Q: What does r2SCAN+rVV10 give for Ba2Au4In3Sb (space group C222)?
A: The density of states within about 0.4 eV of the Fermi level is 0.504 states/eV per atom.

Q: What does MS-B86bl give for the (110) surface plane of cubic InAg₂Mg (space group Fm3̄m, No. 225) (7.0 Å film)?
A: The density of states within about 0.2 eV of the Fermi level is 0.326 states/eV per atom.

Q: What does DFT-r2SCAN give for HfZr2Rh3 (space group Immm)?
A: The volume is 17.9 Å³/atom.

Q: What does DFT-HSE06 give for a neutral Al vacancy (next to 2 Al, 2 Cu, 4 Pt and 2 Ti) in TiPt2CuAl2 (space group P2/m) (36-atom cell)?
A: The density of states within about 0.4 eV of the Fermi level is 0.378 states/eV per atom.

Task: estimate the DFT-r2SCAN result for Pt2CoNiGa2 (space group P-1).
Answer: lattice constant a 3.806 Å, lattice constant b 4.564 Å, lattice constant c 5.271 Å, density 13.32 g/cm³, mean distance to the nearest neighbour 2.571 Å and mean distance from Ni to its 12 nearest neighbours 2.675 Å

Q: What does PET-OMat-S (machine-learned potential) give for neutral C in an interstitial position in tetragonal Y₈Ge₅Te (space group I4̄, No. 82) (28-atom cell, from the pure elements)?
A: The formation energy is 0.88 eV.

Q: What does rVV10 give for substitutional vanadium on the As site (6-fold site) in monoclinic As₂Te₃ (1 in 12)?
A: The net spin moment of the cell is 2 μB and the largest spin moment on one atom is 1.948 μB.

Q: What does MACE-MPA-0 (machine-learned potential) give for substitutional Ni on the Pd site in trigonal PdLuAs (space group P31m, No. 157) (1 in 9)?
A: The substitution energy is 0.62 eV.

Task: estimate the DFT-HSE06 result for triclinic HgCd₄S₂Se₃ (space group P1, No. 1).
Answer: calculated widest gap near the Fermi level 1.315 eV and calculated gap between filled and empty levels 1.315 eV

Q: What does DFT-PBEsol give for a neutral Se interstitial in MnCr2Se4 (space group P-1) (28-atom cell)?
A: The largest shift of a host atom is 2.700 Å.

Q: What does DFT-HSE06 give for substitutional P on the Te site (next to 5 Pb and 1 Sn) in monoclinic HgSn₂Pb₃Te₆ (space group Pm, No. 6) (1 in 12) (remark: doubtful: it includes the strain energy of another functional's geometry)?
A: The substitution energy is 1.41 eV.

Q: What does PET-OMat-S (machine-learned potential) give for orthorhombic NbTiHfSi₆ (space group Imm2, No. 44)?
A: The volume is 15.1 Å³/atom.